| crystal | system | functional | remark | Hf 4f7/2 CLS relative to the substrate component [eV] |
|---|---|---|---|---|
| fluorinated monoclinic HfO2(-111) with a surface F density of 18.3 × 10¹⁴ cm⁻² | surface Hf atom (bonded to 4 O and 4 F; 2.7 Å below the adsorbate-free surface's top heavy atom; one of 3 alike) beside intact adsorbed aniline, at a coverage of 0.76/nm² | HSE06 ΔSCF on r2SCAN+rVV10 geometries | its lab check passed, but had no case like this; the surface is metastable, as it has a lower form; a bond of the surface opens; less sure for a transition metal in a compound | 0.90 |